Calculated properties

We ran DFT-PBEsol on ScCu$_{2}$ (I4/mmm) and found that its cell volume per atom is 15 Å3/atom.

When Bi$_{2}$In$_{3}$S$_{7}$ (C2/m) is calculated with r2SCAN+rVV10, the net magnetic moment μ is 0.0 μB per atom.

We ran r2SCAN+rVV10 on CdGa2SnAs4 (I-42m) and found that its formation energy per atom is -0.3 eV atom⁻¹.

When a (10$\bar{1}$0)-oriented Hf$_{3}$GeN$_{2}$ surface (P6$_{3}$/mmc) is calculated with RPBE, the RPBE molecular adsorption energy of N$_{2}$ is -0.52 eV.

We ran an optimally tuned hybrid (PBE-based, with a spin-orbit correction) on Li7O2BrCl2 (I4/mmm) and found that its calculated smallest vertical gap minus fundamental gap at the optimally tuned hybrid level is 0.26 eV.

We ran DFT (r2SCAN) on MgSn$_{2}$O$_{5}$ (Cmcm) and found that its net magnetic moment μ is 0.0 μB per atom.

When Pt$_{2}$Sc$_{2}$O$_{7}$ (Fd$\bar{3}$m) is calculated with DFT (r2SCAN), the modulus of rigidity (G) is 116 GPa and the modulus of elasticity is 297 GPa.

We ran r2SCAN+D4 on a (0001)-oriented Hf$_{3}$Se$_{2}$ surface (P6$_{3}$/mmc) and found that its surface energy per unit area is 1.5 J/m2.

When alpha-Ga$_{4}$GeO$_{8}$ (C2/m) is calculated with hybrid DFT (HSE06), the calculated minimum vertical gap between the valence and conduction bands is 4.27 eV and the calculated band-gap energy (incl. SOC) is 4.25 eV.

When the (210) surface of Ho2MgGe2 (P4/mbm) is calculated with DFT (r2SCAN), the surface energy per unit area is 1.4 J/m2.

When interstitial N in Ga2Al4O9 (P-3c1) is calculated with r2SCAN, against HSE06's band edges, the defect donor level below the conduction band edge is 4.40 eV, the acceptor ionization energy ΔE$_{A}$ from the valence band edge is 3.71 eV and the depth of the defect's deepest level from the nearer band edge is 2.91 eV.

We ran DFT (r2SCAN) on ullmannite-type BiIrS and found that its cell volume per atom is 20 Å3/atom.

When Zr$_{2}$Te$_{3}$ (R$\bar{3}$) is calculated with r2SCAN+rVV10 (remark: with most of the surface rearranged), the elongation of the Wulff shape is 1.06, the ECS flatness is 1, the percentage of total facet area from the dominant form in the equilibrium morphology is 38 %, the weighted surface energy of the Wulff shape is 0.71 J/m2, the E$_{f}$ of a 5 nm nanoparticle is -0.914 eV atom⁻¹ and the Wulff crystal sphericity is 0.92.

We ran DFT (r2SCAN) on Fe$_{2}$AlSi (Pm$\bar{3}$m) and found that its formation energy per atom is -0.2 eV atom⁻¹.

When Sc$_{2}$GaTe (P6$_{3}$/mmc) is calculated with DFT (r2SCAN), the modulus of rigidity (G) is 35 GPa and the modulus of elasticity is 89 GPa.

When ordered AlSb$_{0.75}$As$_{0.25}$ (I$\bar{4}$2m) is calculated with hybrid DFT (HSE06), the calculated minimum vertical gap between the valence and conduction bands is 1.67 eV and the calculated band-gap energy (incl. SOC) is 1.47 eV.

When the (110) surface of YHf3 (Pm-3m) is calculated with DFT (r2SCAN), the surface energy per unit area is 1.6 J/m2.

We ran DFT (r2SCAN) on Al$_{4}$Ti$_{12}$N$_{7}$ (P6$_{3}$mc) (non-spin-polarized) and found that its cell volume per atom is 12 Å3/atom.

When the (0001) surface of ErLu2Fe9 (R-3m) is calculated with DFT (r2SCAN), the surface energy per unit area is 1.9 J/m2.

When DySbTe$_{3}$ (R3m) is calculated with r2SCAN+rVV10 (remark: 4f moments left out), the net magnetic moment μ is 0.0 μB per atom.

When BiNi$_{2}$Te$_{2}$ (P6$_{3}$/mmc) is calculated with r2SCAN+rVV10, the energy barrier for interlayer sliding is 6.23 meV/Å² and the interlayer sliding barrier (at the harder gap if there are two) is 6.23 meV/Å².

We ran DFT (r2SCAN) on a (1 1 6)-oriented Ca$_{2}$Pt$_{7}$InP$_{3}$ surface (I$\bar{4}$m2) and found that its surface energy per unit area is 1.1 J/m2.

We ran r2SCAN+rVV10 on anhydrite (CaSO$_{4}$) (Cmcm) and found that its formation energy per atom is -2.4 eV atom⁻¹. Measurements on CaSO4 (Cmcm) find a formation enthalpy of -1434.1 kJ/mol (orthorhombic, 298 K).

We ran r2SCAN+rVV10 on a (11$\bar{2}$0)-oriented α-Sc surface and found that its surface energy per unit area is 1.5 J/m2.

When a (0 0 1)-oriented Rb$_{2}$SiS$_{3}$ surface (C2/m) is calculated with DFT (r2SCAN), the surface energy per unit area is 0.2 J/m2.

We ran DFT (r2SCAN) on Zn$_{18}$NbW$_{17}$N$_{36}$ (P$\bar{6}$m2) and found that its formation energy per atom is -0.4 eV atom⁻¹.

When a (1 0 $\bar{1}$)-oriented CoNi$_{3}$Si$_{4}$ surface (Pm) (non-spin-polarized) is calculated with DFT (r2SCAN), the surface energy per unit area is 2.2 J/m2.

We ran DFT-PBEsol on Ir$_{2}$Si (Pnma) and found that its compression modulus is 309 GPa.

When Cs$_{4}$TlBi$_{3}$ (Pmm2) is calculated with r2SCAN+rVV10, the cell volume per atom is 50 Å3/atom.

When V$_{2}$TcOs (Fm$\bar{3}$m) is calculated with DFT (r2SCAN), the net magnetic moment μ is 0.1 μB per atom.

We ran r2SCAN+U on GaV$_{2}$O$_{5}$ (P$\bar{1}$) and found that its calculated E$_{g}$ is 0.1 eV.

When a (0001)-oriented Mg$_{2}$Ga$_{2}$Te$_{2}$S$_{3}$ surface (P$\bar{3}$m1) is calculated with r2SCAN+rVV10, the VBM depth below vacuum is 5.3 eV.